First-principles data

Pd2MnF6 (space group P-31m, #162) by r2SCAN+U -> net magnetic moment 0.11 μB/atom
tetragonal SnBaF4 by r2SCAN+rVV10 -> volume 16.7 Å³/atom